When Ru substituting for Fe in Ti2FeIr in P4/mmm (1 in 8) is calculated with r2SCAN, the mean density of states in a window of roughly ±0.4 eV centred on EF is 0.591 states/eV per atom, the spin polarization near the Fermi level is 29.31 %, the total spin magnetic moment of the cell is 5.492 μB and the largest atomic spin magnetic moment is 1.891 μB. We ran HSE06 on a neutral Pt monovacancy (site 1 of 7) in Pt-Al compound Pt11Al5 in P2/m (32-atom cell) and found that its mean density of states in a window of roughly ±0.4 eV centred on EF is 0.269 states/eV per atom. When Li substituting for Ni (site 2 of 4) in MnPt2Ni5 in Pmmm (1 in 20) is calculated with r2SCAN, the mean density of states in a window of roughly ±0.4 eV centred on EF is 0.822 states/eV per atom, the spin polarization near the Fermi level is -55.29 %, the total spin magnetic moment of the cell is 32.93 μB and the largest atomic spin magnetic moment is 3.874 μB. We ran r2SCAN on Nb substituting for Ta in TaReSi in P31m (1 in 9) and found that its mean density of states in a window of roughly ±0.4 eV centred on EF is 0.533 states/eV per atom. When Pt4Ni in I4/m is calculated with TASK, the mean density of states in a window of roughly ±0.4 eV centred on EF is 1.135 states/eV per atom, the spin polarization near the Fermi level is -44.40 % and the largest atomic spin magnetic moment is 1.058 μB. We ran WC on titanium bismuth antimonide (Ti2BiSb) in P21 and found that its mean density of states in a window of roughly ±0.4 eV centred on EF is 0.693 states/eV per atom. When a neutral Zn interstitial in LaPt2Zn2 in P4/mmm (30-atom cell) is calculated with HSEsol, the mean density of states in a window of roughly ±0.4 eV centred on EF is 0.390 states/eV per atom. When nickel silicide (Ni5Si) in Pmmn is calculated with PBEsol, the mean density of states in a window of roughly ±0.4 eV centred on EF is 1.253 states/eV per atom and the largest atomic spin magnetic moment is 0.001 μB.